Q: What does r²SCAN give for EuOs3B2 (P6/mmm)?
A: The mass per unit volume is 15.25 g/cc, the energy relative to the most stable decomposition products is 101 meV atom⁻¹, the E_coh is 6.70 eV atom⁻¹ and the N(E_F) is 0.81 per eV per atom.

Task: estimate the PBE result for CaGaN (P4/nmm).
Answer: mass per unit volume 4.22 g/cc, energy relative to the most stable decomposition products -39 meV atom⁻¹, E_coh 3.98 eV atom⁻¹ and N(E_F) 0.15 per eV per atom
In experiments on CaGaN (phase not stated), the density is 4.29 g/cm³ (tetragonal).

Q: What does r²SCAN give for NaFe(SeO3)2 (P21/c)?
A: The mass per unit volume is 4.41 g/cc, the energy relative to the most stable decomposition products is 12 meV atom⁻¹ and the E_coh is 4.05 eV atom⁻¹.

Q: What does r²SCAN give for YIn (Cmcm)?
A: The mass per unit volume is 5.97 g/cc, the energy relative to the most stable decomposition products is -16 meV atom⁻¹, the E_coh is 3.88 eV atom⁻¹ and the N(E_F) is 0.62 per eV per atom.

Q: What does r2SCAN+rVV10 give for vanadium(III) oxyhydroxide (P213)?
A: The mass per unit volume is 4.53 g/cc, the energy relative to the most stable decomposition products is 97 meV atom⁻¹, the E_coh is 5.26 eV atom⁻¹ and the N(E_F) is 0.20 per eV per atom.
In experiments on VO(OH) (montroseite, Pnma), the density is 4 g/cm³.

Q: What does r²SCAN give for LiPt2Al (Fm-3m)?
A: The mass per unit volume is 13.27 g/cc, the E_coh is 5.13 eV atom⁻¹ and the N(E_F) is 0.48 per eV per atom.

Q: What does r²SCAN give for BaReIr5P2 (P4/mmm)?
A: The mass per unit volume is 14.33 g/cc, the E_coh is 6.42 eV atom⁻¹ and the N(E_F) is 0.37 per eV per atom.

Q: What does r2SCAN+rVV10 give for Na2Be(CO3)2 (P-1)?
A: The mass per unit volume is 2.45 g/cc, the energy relative to the most stable decomposition products is 48 meV atom⁻¹ and the E_coh is 5.46 eV atom⁻¹.

Task: estimate the r²SCAN result for CsYCdSe3 (Cmcm).
Answer: mass per unit volume 4.93 g/cc, energy relative to the most stable decomposition products -8 meV atom⁻¹ and E_coh 3.86 eV atom⁻¹
Measurements on it find a density of 5.114 g/cm³ (orthorhombic, 153 K, calculated from X-ray cell).

Task: estimate the r²SCAN result for Ti2V4H13 (Amm2).
Answer: mass per unit volume 4.26 g/cc, E_coh 3.39 eV atom⁻¹ and N(E_F) 0.292 per eV per atom

Task: estimate the r²SCAN result for GeTc2O6 (P42/mnm).
Answer: mass per unit volume 6.43 g/cc, energy relative to the most stable decomposition products 10 meV atom⁻¹ and E_coh 5.42 eV atom⁻¹

Q: What does r²SCAN give for Li2Si2S5 (I-4)?
A: The mass per unit volume is 1.34 g/cc, the energy relative to the most stable decomposition products is 64 meV atom⁻¹ and the E_coh is 4.02 eV atom⁻¹.

Task: estimate the r²SCAN result for Ca4PtAu2Pb (P4/mmm).
Answer: mass per unit volume 8.18 g/cc, energy relative to the most stable decomposition products 47 meV atom⁻¹, E_coh 3.75 eV atom⁻¹ and N(E_F) 0.54 per eV per atom

Task: estimate the PBE result for CrTa3Se6 (P6322).
Answer: mass per unit volume 8.77 g/cc, energy relative to the most stable decomposition products 16 meV atom⁻¹, E_coh 5.18 eV atom⁻¹ and N(E_F) 0.31 per eV per atom

Task: estimate the r2SCAN+rVV10 result for YCrN2 (R-3m).
Answer: mass per unit volume 6.17 g/cc, energy relative to the most stable decomposition products 104 meV atom⁻¹ and E_coh 5.80 eV atom⁻¹

Q: What does r²SCAN give for Fe7PtN (I-4m2)?
A: The mass per unit volume is 9.31 g/cc, the energy relative to the most stable decomposition products is 37 meV atom⁻¹, the E_coh is 4.90 eV atom⁻¹ and the N(E_F) is 0.53 per eV per atom.

Task: estimate the r2SCAN+U result for CoCrVO7 (P-1).
Answer: mass per unit volume 3.63 g/cc and energy relative to the most stable decomposition products 41 meV atom⁻¹

Q: What does r²SCAN give for LiFeO2 (Pna21)?
A: The mass per unit volume is 3.60 g/cc and the E_coh is 4.91 eV atom⁻¹.
Experiment gives LiFeO2 (cubic, Fm-3m) a density of 4.368 g/cm³ (single crystal).

Q: What does r²SCAN give for Li3Be2Ga2F13 (P3)?
A: The mass per unit volume is 3.03 g/cc, the energy relative to the most stable decomposition products is 61 meV atom⁻¹ and the E_coh is 4.59 eV atom⁻¹.

Q: What does r2SCAN+U+rVV10 give for TiCl3 (C2/m)?
A: The mass per unit volume is 2.64 g/cc and the energy relative to the most stable decomposition products is -106 meV atom⁻¹.
In experiments on TiCl3 (phase not stated), the density is 2.69 g/cm³ (298 K).

Q: What does r2SCAN+U+rVV10 give for CoWCl5 (C2221)?
A: The mass per unit volume is 4.14 g/cc and the energy relative to the most stable decomposition products is 106 meV atom⁻¹.

Q: What does r²SCAN give for ThIrPdPt (Pmmm)?
A: The mass per unit volume is 16.56 g/cc, the energy relative to the most stable decomposition products is 59 meV atom⁻¹, the E_coh is 6.61 eV atom⁻¹ and the N(E_F) is 0.50 per eV per atom.

Q: What does r²SCAN give for Cs2AgIrO5 (Fmm2)?
A: The mass per unit volume is 5.85 g/cc and the E_coh is 3.80 eV atom⁻¹.

Q: What does PBE give for infinite-layer SrCuO2 (P4/mmm)?
A: The mass per unit volume is 5.60 g/cc, the E_coh is 4.55 eV atom⁻¹ and the N(E_F) is 0.18 per eV per atom.
Experimentally, SrCuO2 (Cmcm) has a density of 5.32 g/cm³ (single crystal, X-ray density).